W(NtBu)2(NMe2)2 adsorbed on Si(100)-(2×1), with one H on each dimer atom, coverage 0.42 per nm², intact by r2SCAN+rVV10 -> minimum nonbonded C(ads)···H(surf) distance 2.83 Å, maximum change in C–H bond length upon adsorption 0.011 Å